Computed values

r²SCAN gives ZnS in the cubic F-43m structure with 6.25% of the Zn atoms replaced by Al (1.6×10²¹ cm⁻³) (neutral dopants in a periodic supercell, undoped r2SCAN lattice parameters, without SOC) (remark: not checked against measurements) a VBM energy of the doped crystal relative to the pristine VBM, after alignment at the host cores of -0.132 eV, a VBM spectral weight of 94 %, an Al character of the VBM of 0.3 %, an energy shift of the bottom of the conduction band on doping, with the cores of the host atoms lined up of -0.094 eV, a Bloch spectral weight of the CB edge of 100 % and a CBM weight on Al of 2.7 %.

HSE predicts that a Cd_Ga-Si_Ga pair in gallium nitride (charge +1, spin 1/2, about C1 symmetry, nucleus: N with 3 Ga at 1.90 to 1.93 Å and 1 Cd at 2.13 Å, 3.53 Å from the atom with the most spin) has a PAW-sphere p spin population of the atom of 0.053 electrons.

r2SCAN+rVV10 gives a gain peak (mostly the rock of CH3 bonded to N; the highest in wavenumber of 3 such) in the infrared difference spectrum (after less before, reacting groups only, field normal to the surface, 20 cm-1 line width) of the step Hf(NMe2)4 → Hf(NMe2)3* + NMe2* on clean Al(111) (computational cell 1.1 nm² in area) (remark: such values missed their lab check in r2SCAN+rVV10; the product may have lower forms) a harmonic frequency of 1268 1/cm.

GGA-PBEsol gives a free-standing 2.38 nm thick (0001) film of Co (P63/mmc) (12 atomic layers) (remark: this method missed its lab check on elements' work functions) a Φ of 5.13 eV.

r2SCAN+rVV10 predicts that a lone ruthenium atom on iridium (111) carrying 25% of a monolayer of chlorine (remark: not checked against measurements; a lower route may have been missed; a lower site may have been missed; the adatom is metastable, as it's lower once it enters or rearranges the surface; it may sink or react before it hops; it has partly or wholly broken a bond of the surface; the slab's magnetism may be an artefact; the added element's arrangement is assumed) has a lowest-barrier direction's hop activation energy of 0.638 eV.

r²SCAN predicts that Mg migration by the interstitial mechanism in CaF2 (Fm-3m) (path: the lowest for long-range travel, charge +2) (remark: a rival form or path lies close; not checked against measurements) has an activation volume for migration (positive when the barrier increases with pressure) of 13.0 Å³, a strain derivative of the migration barrier for biaxial strain in the (001) plane (tensile positive), minimum over orientations of -142 meV/%, a highest slope of migration energy vs. tensile biaxial strain in the (001) plane among hop orientations of -85 meV/%, a minimum strain derivative of the migration barrier over orientations, uniaxial stress along [110] (tensile strain positive) of -65 meV/% and a max. dE_m/dε over orientations (uniaxial stress ∥ [110], tensile ε > 0) of 20 meV/%.

HSEsol gives Lu on Hf's site next to Sn on Hf's site in monoclinic HfO2 (P21/c) (in its lowest form at each charge) (remark: the supercell may bias an open shell's anisotropy; not checked against measurements) a sensitivity of the defect formation energy to biaxial tensile strain in the (001) plane, charge state +1, electron chemical potential at the VBM of -66 meV/% and a strain derivative of the defect formation energy under uniaxial tension along [100], charge state +1, Fermi level at the VBM of -8 meV/%.

RPBE predicts that hafnium at the coincidence-lattice interface of molybdenum (110) with the titanium-terminated (111) face of TiN (one solute per 0.98 nm² of interface, lattice-matched at 14:13 surface cells with a 0.8° twist, mismatch strain of 0.2% and -2.7% taken up by TiN) (remark: the same calculation in r2SCAN missed its lab check; an idealized interface, with no sites tried inside the TiN) has a change in ideal work of separation per segregant atom, Rice-Wang thermodynamic model, segregant on the Mo fracture surface (negative if embrittling) of -0.84 eV.

r2SCAN+rVV10 gives HfO2 in the antipolar Pbca phase with La substituting on 6.25% of cation sites and O-site vacancies on 1.56% (compensating) plus 3.12% (uncompensated) of O sites (stress-free, Hf30La2O61 SQS supercell, one configuration) (remark: not checked against measurements) an energy relative to the polar orthorhombic Pca2_1 phase of -16.3 meV per formula unit.

rev-vdW-DF2 gives the surface step Si3H8* → SiH3SiH2* + SiH3* on Si-terminated tetragonal WSi2(112) with a preadsorbed Si coverage of 14.5 nm⁻² (slab area 1.24 × 10⁻¹⁴ cm² per cell) (remark: not checked against measurements; the surface itself rearranges; the layer rearranges into a lower form than its reference; an adsorbed state may be short-lived; the search may have missed a lower arrangement of the layer) a reaction energy for separately adsorbed reactants and products of -1.43 eV.

HSE06 on r2SCAN geometries gives an O atom (bonded to 4 Zn; 3.00 Å from the defect) at an O vacancy (charge 0; the missing O was bonded to 4 Zn; nearest metals Zn at 1.5 Å, Zn at 1.8 Å, Zn at 1.9 Å, Zn at 2.5 Å and Zn at 3.3 Å) in amorphous oxide of Ga and Zn in the atomic ratio 1:5 (remark: such values missed their lab check; a learned potential made the glass) a ¹⁷O quadrupole coupling C_Q (eQV_zz/h) of -2.17 MHz.

r²SCAN gives a C_O-Sc_Hf pair in HZO (Pc) (ordered alloy, lowest-energy configuration for each charge state) (remark: not checked against measurements) a lowest eigenvalue of the elastic dipole tensor in charge state -1, with the Fermi level at the VBM (positive for lattice expansion) of -1.5 eV, an intermediate principal value of the elastic dipole tensor (positive = expansive) for charge state -1, Fermi level at the VBM of 15.2 eV and a most positive principal value of the elastic dipole tensor for charge state -1, Fermi level pinned at the VBM (positive for an expansive defect) of 16.7 eV.

rev-vdW-DF2 gives the reaction Ru(hfac)2(CO)2* → Ru(CF3C(O)CC(CF3)O)(hfac)(CO)2* + H* on Ru(0001) precovered with 12.6 Si per nm² (1.59 nm² cell, hfac: hexafluoroacetylacetonate) (remark: this method missed its lab check on clean surfaces' barriers; the layer has a lower arrangement that the search missed; the layer rearranges into a lower form than its reference; the search may have missed a lower arrangement of the layer) a transition-state energy relative to the gas-phase reactant of -0.59 eV.

PW6B95-D3(BJ)//ωB97X-D3(BJ) predicts that the product complex of the gas-phase ligand exchange Ru(Me-amd)2(CO)2 + AlCl3 → Ru(Me-amd)Cl(CO)2 + Al(Me-amd)Cl2 (singlet; Me-amd: N,N'-dimethylacetamidinate) (remark: not checked against measurements) has a ΔH(298 K) relative to separated reactants of -206.1 kJ mol⁻¹.

optB88-vdW on rev-vdW-DF2 geometries predicts that an ordered monolayer of the sulfonic acid C18H38O3S (R-SO3H → RSO3* + ½ H2, R = octadecyl) on unfunctionalized TiN(100) (3.74 molecules per square nanometre, with 1 in the computational cell) (remark: not checked against measurements) has an energy of reaction per attached molecule starting from the unfunctionalised substrate and the gas (negative if downhill) of -4.80 eV.

RPBE//rev-vdW-DF2 predicts that the reaction cod* → cyclo[CH2CH2CHCHCH2CHCHCH]* + H* on Al/Cu-terminated θ-CuAl2(101) (cod: 1,5-cyclooctadiene) (remark: not checked against measurements) has a reaction energy for separately adsorbed reactants and products of 0.26 eV.